Relaxed structures from a DFT study of Re on Si's site at the 90° Shockley partial in Si (Fd-3m)

They can include metastable forms and reference structures, such as a clean host or a free molecule. Learned potentials proposed many of the starting structures, and made any amorphous part.

The defect in the dipole's cell (ReSi575, net moment 1 μB), relaxed in r2SCAN:
576
Lattice="18.8433 -18.9121 -0.0004 21.0148 18.9121 -0.0003 0 0 15.3992" pbc="T T T"
Si 16.456 -12.988 0.05
Si 23.083 -12.989 0.046
Si 18.671 -12.2 0.042
Si 25.256 -12.154 0.038
Si 11.93 -9.847 0.033
Si 18.64 -9.84 -0.001
Si 14.169 -9.047 0
Si 9.706 -5.786 0.048
Si 30.718 5.8 0.042
Si 28.495 9.859 0.032
Si 15.175 12.16 0.031
Si 21.755 12.211 0.041
Si 17.345 13 0.044
Si 23.97 12.999 0.049
Si 21.007 -16.15 0.105
Si 16.554 -15.348 0.095
Si 7.476 -6.654 0.053
Si 9.696 -3.37 0.07
Si 31.774 -2.881 0.129
Si 5.068 -2.747 0.112
Si 35.357 2.757 0.108
Si 8.647 2.9 0.13
Si 30.727 3.386 0.059
Si 4.339 3.57 0.104
Si 32.948 6.666 0.05
Si 17.25 15.352 0.102
Si 23.872 15.359 0.096
Si 19.424 16.162 0.105
Si 37.946 -0.393 0.195
Si 2.48 0.404 0.198
Si 4.738 -0.391 0.264
Si 35.688 0.401 0.259
Si 31.322 -0.599 0.513
Si 9.089 0.622 0.534
Si 29.037 -0.58 1.359
Si 11.36 0.631 1.423
Si 15.744 -0.394 1.688
Si 22.414 -0.385 1.745
Si 18.006 0.396 1.748
Si 24.676 0.407 1.68
Si 26.375 -5.915 1.844
Si 26.454 -3.581 1.821
Si 13.149 -3.472 1.823
Si 19.901 -3.54 1.825
Si 28.671 -2.848 1.799
Si 15.449 -2.74 1.817
Si 22.138 -2.734 1.815
Si 18.286 2.745 1.811
Si 24.973 2.752 1.812
Si 11.776 2.913 1.784
Si 27.273 3.488 1.812
Si 13.99 3.6 1.8
Si 20.522 3.551 1.822
Si 14.052 5.939 1.843
Si 15.293 -9.839 1.93
Si 21.949 -9.841 1.919
Si 28.521 -9.79 1.869
Si 17.525 -9.054 1.918
Si 24.145 -9.031 1.908
Si 30.733 -6.762 1.867
Si 17.559 -6.691 1.875
Si 24.169 -6.686 1.866
Si 13.085 -5.853 1.879
Si 19.792 -5.899 1.866
Si 20.631 5.91 1.863
Si 27.337 5.867 1.872
Si 16.259 6.704 1.864
Si 22.864 6.701 1.871
Si 9.686 6.805 1.862
Si 16.282 9.047 1.907
Si 22.899 9.064 1.916
Si 11.9 9.827 1.874
Si 25.13 9.848 1.928
Si 18.479 9.853 1.917
Si 17.694 -16.142 2.028
Si 19.891 -15.348 2.022
Si 13.088 -13.02 1.981
Si 19.786 -12.992 1.973
Si 15.315 -12.211 1.968
Si 21.984 -12.195 1.965
Si 10.814 -9.025 1.959
Si 10.827 -6.619 1.961
Si 32.925 -6.005 1.961
Si 6.319 -5.885 1.983
Si 32.869 -3.683 2.014
Si 6.246 -3.512 2.023
Si 34.991 -2.764 2.034
Si 8.466 -2.647 2.031
Si 31.949 2.653 2.023
Si 5.438 2.771 2.039
Si 34.174 3.517 2.018
Si 7.567 3.665 2.042
Si 7.508 5.997 1.969
Si 29.595 6.63 1.956
Si 29.61 9.035 1.957
Si 18.443 12.207 1.963
Si 25.107 12.219 1.969
Si 20.641 13.003 1.972
Si 20.537 15.359 2.022
Si 22.733 16.153 2.029
Si 1.409 -0.399 2.116
Si 39.014 0.409 2.115
Si 34.617 -0.419 2.203
Si 5.805 0.424 2.213
Si 8.085 -0.309 2.393
Si 32.334 0.31 2.374
Si 12.374 -0.302 3.418
Si 28.039 0.327 3.372
Si 25.752 -0.393 3.58
Si 14.668 0.408 3.588
Si 16.552 -3.538 3.748
Si 23.205 -3.526 3.744
Si 18.813 -2.75 3.745
Si 25.428 -2.736 3.724
Si 12.025 -2.645 3.74
Si 19.082 -0.399 3.679
Si 21.338 0.409 3.677
Si 28.394 2.656 3.73
Si 14.997 2.752 3.717
Si 21.609 2.76 3.742
Si 17.22 3.54 3.74
Si 23.871 3.549 3.744
Si 10.773 3.761 3.735
Si 18.637 -9.842 3.848
Si 25.234 -9.81 3.838
Si 20.852 -9.047 3.838
Si 27.434 -9.027 3.796
Si 14.198 -6.667 3.808
Si 20.885 -6.688 3.795
Si 27.437 -6.699 3.774
Si 16.452 -5.901 3.795
Si 23.1 -5.884 3.786
Si 29.642 -5.927 3.76
Re 29.695 -3.573 3.81
Si 17.324 5.896 3.783
Si 23.971 5.911 3.791
Si 10.779 6.066 3.774
Si 12.997 6.746 3.772
Si 19.539 6.7 3.793
Si 26.226 6.676 3.804
Si 12.999 9.068 3.795
Si 19.572 9.058 3.836
Si 26.255 9.057 3.848
Si 15.199 9.833 3.838
Si 21.787 9.852 3.846
Si 16.552 -15.351 3.943
Si 16.453 -12.991 3.899
Si 23.086 -12.985 3.896
Si 18.669 -12.202 3.891
Si 25.259 -12.147 3.887
Si 11.929 -9.85 3.883
Si 14.168 -9.049 3.85
Si 7.475 -6.655 3.902
Si 9.706 -5.786 3.898
Si 9.696 -3.37 3.919
Si 30.723 3.379 3.91
Si 30.716 5.796 3.892
Si 32.947 6.662 3.9
Si 28.494 9.858 3.882
Si 15.173 12.166 3.889
Si 21.755 12.212 3.891
Si 17.345 12.998 3.896
Si 23.97 13 3.899
Si 23.872 15.36 3.945
Si 21.008 -16.149 3.955
Si 31.913 -2.921 4.018
Si 5.068 -2.746 3.961
Si 37.941 -0.395 4.045
Si 2.481 0.405 4.047
Si 35.355 2.752 3.956
Si 8.647 2.9 3.979
Si 4.341 3.573 3.954
Si 17.244 15.35 3.952
Si 19.419 16.161 3.954
Si 4.738 -0.39 4.114
Si 35.68 0.395 4.108
Si 31.329 -0.656 4.345
Si 9.089 0.621 4.384
Si 29.049 -0.692 5.176
Si 11.36 0.63 5.273
Si 15.743 -0.394 5.537
Si 24.675 0.405 5.53
Si 22.413 -0.386 5.596
Si 18.006 0.395 5.598
Si 11.776 2.912 5.633
Si 13.99 3.599 5.65
Si 28.524 -9.79 5.716
Si 30.728 -6.761 5.692
Si 17.558 -6.692 5.725
Si 24.155 -6.701 5.717
Si 13.085 -5.854 5.729
Si 19.791 -5.901 5.716
Si 26.359 -5.941 5.697
Si 26.376 -3.61 5.676
Si 13.149 -3.472 5.673
Si 19.898 -3.541 5.675
Si 15.449 -2.74 5.667
Si 22.134 -2.735 5.665
Si 18.286 2.745 5.661
Si 24.972 2.749 5.662
Si 27.273 3.479 5.664
Si 20.522 3.551 5.671
Si 14.052 5.938 5.691
Si 20.631 5.91 5.713
Si 27.338 5.86 5.724
Si 16.259 6.703 5.713
Si 22.864 6.701 5.721
Si 9.687 6.805 5.71
Si 11.904 9.827 5.714
Si 13.087 -13.024 5.83
Si 19.784 -12.995 5.822
Si 15.314 -12.214 5.818
Si 21.981 -12.2 5.814
Si 15.292 -9.841 5.779
Si 21.943 -9.847 5.768
Si 17.524 -9.056 5.768
Si 10.814 -9.026 5.808
Si 24.138 -9.042 5.758
Si 10.827 -6.62 5.81
Si 32.92 -6 5.825
Si 6.319 -5.885 5.833
Si 28.588 -2.952 5.754
Si 7.509 5.997 5.818
Si 29.595 6.627 5.806
Si 16.283 9.046 5.757
Si 29.61 9.033 5.807
Si 22.899 9.064 5.766
Si 25.13 9.849 5.777
Si 18.478 9.853 5.767
Si 18.444 12.207 5.815
Si 25.107 12.22 5.818
Si 20.641 13.003 5.822
Si 17.692 -16.143 5.876
Si 19.889 -15.35 5.871
Si 6.246 -3.512 5.873
Si 35.029 -2.757 5.907
Si 8.466 -2.647 5.88
Si 31.951 2.643 5.866
Si 5.439 2.772 5.889
Si 34.174 3.512 5.867
Si 7.567 3.665 5.891
Si 20.536 15.359 5.872
Si 22.732 16.154 5.877
Si 32.918 -3.676 5.958
Si 1.409 -0.398 5.965
Si 39.014 0.409 5.963
Si 34.611 -0.419 6.057
Si 5.805 0.424 6.062
Si 8.086 -0.309 6.243
Si 32.317 0.295 6.222
Si 28.054 0.269 7.222
Si 12.374 -0.303 7.267
Si 25.75 -0.407 7.426
Si 14.668 0.408 7.437
Si 19.082 -0.399 7.529
Si 21.337 0.409 7.527
Si 27.422 -9.049 7.644
Si 20.88 -6.692 7.647
Si 27.423 -6.73 7.627
Si 29.647 -6.07 7.628
Si 16.451 -5.902 7.645
Si 23.093 -5.889 7.638
Si 16.55 -3.538 7.598
Si 23.18 -3.533 7.603
Si 18.812 -2.75 7.596
Si 25.394 -2.743 7.59
Si 12.025 -2.645 7.59
Si 28.401 2.628 7.568
Si 14.997 2.751 7.566
Si 21.608 2.76 7.592
Si 17.22 3.539 7.59
Si 23.87 3.548 7.593
Si 10.773 3.761 7.584
Si 17.324 5.896 7.633
Si 23.971 5.911 7.64
Si 10.779 6.067 7.623
Si 12.998 6.747 7.62
Si 19.539 6.7 7.642
Si 13.001 9.069 7.64
Si 16.454 -12.99 7.749
Si 23.082 -12.991 7.746
Si 18.669 -12.203 7.741
Si 25.255 -12.157 7.737
Si 11.929 -9.852 7.732
Si 18.636 -9.843 7.698
Si 25.225 -9.824 7.688
Si 14.167 -9.049 7.7
Si 20.851 -9.05 7.688
Si 14.197 -6.668 7.658
Si 9.706 -5.787 7.747
Si 29.668 -3.771 7.657
Si 30.716 5.789 7.74
Si 26.225 6.677 7.652
Si 32.947 6.66 7.749
Si 19.572 9.058 7.686
Si 26.255 9.058 7.697
Si 15.202 9.83 7.69
Si 21.786 9.852 7.696
Si 28.495 9.858 7.731
Si 15.176 12.162 7.743
Si 21.755 12.212 7.741
Si 17.348 12.999 7.749
Si 23.97 13.001 7.748
Si 21.006 -16.151 7.804
Si 16.553 -15.35 7.793
Si 7.476 -6.655 7.752
Si 9.696 -3.37 7.768
Si 31.784 -2.882 7.846
Si 5.068 -2.746 7.81
Si 35.356 2.756 7.807
Si 8.647 2.9 7.829
Si 30.725 3.369 7.757
Si 4.339 3.569 7.803
Si 17.267 15.351 7.822
Si 23.872 15.36 7.795
Si 19.436 16.164 7.812
Si 37.942 -0.393 7.894
Si 2.48 0.404 7.896
Si 4.738 -0.39 7.963
Si 35.681 0.401 7.957
Si 31.33 -0.606 8.231
Si 9.09 0.622 8.233
Si 29.057 -0.625 9.105
Si 11.36 0.631 9.122
Si 15.743 -0.394 9.387
Si 22.415 -0.386 9.445
Si 18.006 0.395 9.448
Si 24.68 0.404 9.378
Si 26.368 -5.926 9.547
Si 26.429 -3.588 9.51
Si 13.149 -3.472 9.523
Si 19.892 -3.541 9.529
Si 28.643 -2.897 9.524
Si 15.449 -2.74 9.517
Si 22.125 -2.733 9.522
Si 18.285 2.744 9.51
Si 24.974 2.749 9.51
Si 11.776 2.913 9.483
Si 27.277 3.473 9.504
Si 13.99 3.6 9.499
Si 20.521 3.551 9.52
Si 14.052 5.939 9.54
Si 15.293 -9.838 9.63
Si 21.946 -9.844 9.618
Si 28.521 -9.796 9.567
Si 17.525 -9.054 9.618
Si 24.142 -9.037 9.608
Si 30.74 -6.792 9.566
Si 17.557 -6.691 9.575
Si 24.162 -6.693 9.567
Si 13.085 -5.854 9.579
Si 19.79 -5.9 9.567
Si 20.63 5.91 9.562
Si 27.339 5.857 9.567
Si 16.26 6.702 9.564
Si 22.863 6.702 9.57
Si 9.686 6.8 9.561
Si 16.284 9.045 9.61
Si 22.899 9.065 9.615
Si 11.906 9.806 9.569
Si 18.479 9.853 9.618
Si 25.129 9.851 9.625
Si 17.693 -16.142 9.727
Si 19.89 -15.348 9.721
Si 13.09 -13.017 9.681
Si 19.785 -12.993 9.672
Si 15.317 -12.209 9.668
Si 21.983 -12.198 9.664
Si 10.814 -9.026 9.658
Si 10.827 -6.62 9.66
Si 32.918 -5.983 9.669
Si 6.319 -5.884 9.682
Si 6.246 -3.512 9.722
Si 34.994 -2.758 9.745
Si 8.467 -2.647 9.73
Si 31.958 2.659 9.723
Si 5.437 2.77 9.739
Si 34.179 3.523 9.718
Si 7.566 3.662 9.742
Si 7.507 5.994 9.669
Si 29.596 6.625 9.654
Si 29.61 9.032 9.656
Si 18.445 12.206 9.667
Si 25.107 12.221 9.667
Si 20.642 13.003 9.674
Si 20.545 15.359 9.728
Si 22.739 16.154 9.731
Si 32.866 -3.651 9.752
Si 1.409 -0.399 9.815
Si 39.014 0.41 9.813
Si 34.621 -0.411 9.909
Si 5.805 0.423 9.912
Si 8.086 -0.309 10.092
Si 32.341 0.323 10.085
Si 12.373 -0.302 11.117
Si 28.044 0.319 11.096
Si 25.752 -0.394 11.281
Si 14.667 0.409 11.287
Si 23.202 -3.528 11.445
Si 18.811 -2.749 11.45
Si 25.425 -2.737 11.426
Si 12.025 -2.644 11.44
Si 19.082 -0.398 11.379
Si 21.338 0.41 11.376
Si 28.397 2.66 11.427
Si 14.996 2.753 11.417
Si 21.609 2.761 11.441
Si 17.22 3.538 11.439
Si 23.87 3.55 11.44
Si 10.773 3.76 11.434
Si 18.638 -9.841 11.548
Si 25.226 -9.822 11.538
Si 20.853 -9.047 11.538
Si 27.422 -9.047 11.494
Si 14.197 -6.666 11.508
Si 20.884 -6.689 11.496
Si 27.425 -6.727 11.476
Si 29.644 -6.051 11.477
Si 16.451 -5.901 11.495
Si 23.099 -5.885 11.487
Si 29.655 -3.748 11.458
Si 16.55 -3.537 11.45
Si 17.325 5.893 11.483
Si 23.971 5.913 11.488
Si 10.779 6.065 11.474
Si 12.999 6.741 11.473
Si 19.539 6.699 11.492
Si 26.224 6.68 11.494
Si 13.003 9.06 11.497
Si 19.573 9.057 11.537
Si 26.255 9.061 11.543
Si 15.2 9.835 11.538
Si 21.787 9.851 11.546
Si 16.554 -15.348 11.644
Si 16.455 -12.988 11.599
Si 23.082 -12.99 11.596
Si 18.671 -12.201 11.591
Si 25.255 -12.156 11.587
Si 11.93 -9.848 11.582
Si 14.169 -9.047 11.55
Si 7.476 -6.654 11.601
Si 9.706 -5.786 11.597
Si 9.696 -3.37 11.618
Si 30.728 3.381 11.611
Si 30.718 5.797 11.592
Si 32.949 6.664 11.6
Si 28.495 9.858 11.579
Si 15.17 12.169 11.589
Si 21.757 12.211 11.591
Si 17.344 13.001 11.596
Si 23.971 13 11.599
Si 23.876 15.36 11.647
Si 21.006 -16.15 11.655
Si 31.781 -2.885 11.684
Si 5.071 -2.746 11.661
Si 37.946 -0.392 11.745
Si 2.48 0.404 11.746
Si 35.358 2.759 11.657
Si 8.646 2.899 11.679
Si 4.339 3.569 11.654
Si 17.248 15.353 11.658
Si 19.423 16.163 11.657
Si 4.738 -0.391 11.813
Si 35.689 0.403 11.809
Si 31.336 -0.604 12.073
Si 9.089 0.621 12.084
Si 29.062 -0.608 12.95
Si 11.359 0.63 12.973
Si 15.743 -0.394 13.237
Si 24.674 0.41 13.229
Si 28.65 -2.886 13.344
Si 22.413 -0.383 13.295
Si 18.006 0.396 13.298
Si 11.775 2.912 13.334
Si 28.52 -9.795 13.417
Si 30.736 -6.782 13.415
Si 17.56 -6.69 13.425
Si 24.166 -6.689 13.417
Si 13.085 -5.852 13.429
Si 19.793 -5.898 13.416
Si 26.372 -5.919 13.396
Si 26.437 -3.579 13.36
Si 13.148 -3.472 13.373
Si 19.904 -3.539 13.377
Si 15.447 -2.739 13.368
Si 22.142 -2.732 13.368
Si 18.286 2.745 13.361
Si 24.972 2.756 13.359
Si 27.268 3.502 13.353
Si 13.99 3.599 13.351
Si 20.522 3.551 13.371
Si 14.052 5.938 13.394
Si 20.631 5.91 13.412
Si 27.335 5.877 13.416
Si 16.26 6.701 13.412
Si 22.864 6.701 13.42
Si 9.686 6.801 13.411
Si 11.904 9.813 13.419
Si 13.091 -13.016 13.531
Si 19.786 -12.992 13.522
Si 15.318 -12.208 13.518
Si 21.984 -12.196 13.514
Si 15.295 -9.837 13.48
Si 21.948 -9.842 13.468
Si 17.526 -9.053 13.468
Si 10.814 -9.024 13.508
Si 24.144 -9.034 13.458
Si 10.827 -6.619 13.51
Si 32.916 -5.98 13.519
Si 6.319 -5.885 13.532
Si 7.507 5.995 13.519
Si 29.595 6.633 13.504
Si 16.284 9.043 13.455
Si 29.61 9.036 13.506
Si 22.899 9.064 13.465
Si 25.131 9.848 13.475
Si 18.479 9.853 13.466
Si 18.444 12.207 13.513
Si 25.108 12.219 13.517
Si 20.642 13.003 13.521
Si 17.694 -16.141 13.577
Si 19.891 -15.348 13.572
Si 32.859 -3.648 13.597
Si 6.247 -3.512 13.573
Si 34.99 -2.759 13.59
Si 8.467 -2.647 13.581
Si 31.959 2.659 13.573
Si 5.438 2.77 13.589
Si 34.18 3.524 13.569
Si 7.566 3.663 13.591
Si 20.539 15.359 13.572
Si 22.735 16.153 13.578
Si 1.411 -0.399 13.665
Si 39.017 0.411 13.664
Si 34.622 -0.412 13.757
Si 5.804 0.423 13.762
Si 8.085 -0.309 13.943
Si 32.343 0.321 13.932
Si 28.037 0.36 14.917
Si 12.374 -0.302 14.967
Si 25.756 -0.384 15.128
Si 14.668 0.408 15.138
Si 19.082 -0.399 15.229
Si 21.337 0.41 15.227
Si 27.423 -9.043 15.344
Si 20.887 -6.686 15.346
Si 27.428 -6.723 15.325
Si 29.644 -6.038 15.327
Si 16.452 -5.9 15.344
Si 23.102 -5.881 15.336
Si 29.647 -3.734 15.294
Si 16.552 -3.537 15.298
Si 23.214 -3.524 15.298
Si 18.814 -2.75 15.296
Si 25.44 -2.729 15.281
Si 12.025 -2.644 15.29
Si 28.394 2.685 15.266
Si 14.997 2.751 15.267
Si 21.609 2.761 15.291
Si 17.22 3.54 15.29
Si 23.87 3.55 15.292
Si 10.773 3.762 15.285
Si 17.325 5.896 15.333
Si 23.971 5.913 15.34
Si 10.779 6.067 15.324
Si 12.996 6.748 15.324
Si 19.539 6.699 15.342
Si 12.999 9.07 15.348
Si 25.227 -9.82 15.388
Si 20.855 -9.045 15.388
Si 14.198 -6.666 15.358
Si 26.224 6.68 15.351
Si 19.572 9.058 15.386
Si 26.255 9.06 15.397
Si 15.201 9.829 15.383
Si 21.787 9.851 15.396
